First-principles data

ZnMn$_3$Te$_4$ [I$\bar{4}$2m, No. 121] was studied in r2SCAN+rVV10, where its total magnetic moment per atom equals 0.00 μB per atom.
Within r²SCAN, Y$_2$Ge [R$\bar{3}$, No. 148] (remark: the magnetic order is undecided) is found to have a total magnetic moment per atom of 0.02 μB per atom.
Within r²SCAN, Sc4N [R-3m] (remark: the magnetic order is undecided) is found to have a total magnetic moment per atom of 0.30 μB per atom.
Cs$_2$LiNbSe$_4$ [C2, No. 5] was studied in HSEsol, where its total magnetic moment per atom equals 0.00 μB per atom.
Within r²SCAN, Li3Ni2N2 [Pmm2] is found to have a total magnetic moment per atom of 0.01 μB per atom.
Within r²SCAN, Mn$_2$Au$_3$Si [P2$_1$/m, No. 11] is found to have a total magnetic moment per atom of 1.37 μB per atom.
Sc$_3$Fe$_2$RuGa$_9$ [P4/mmm, No. 123] was studied in r²SCAN, where its total magnetic moment per atom equals 0.00 μB per atom.
Within r2SCAN+rVV10, Hf3P4 [Amm2] is found to have a total magnetic moment per atom of 0.00 μB per atom.